Computed values

Calculations on a single tin adatom on the fluorine-terminated (111) surface of silicon (one fluorine atom per top-layer atom) with r2SCAN+rVV10 (remark: a lower site may have been missed; the adatom is metastable, as it's lower once it enters or rearranges the surface; an idealized termination) yield a distance to the nearest F atom (at its lowest site) of 2.38 Å, a height above the clean surface's outermost atom (at its lowest site) of 0.90 Å and a magnitude of its Hirshfeld spin moment (at its lowest site) of 0.00 μB.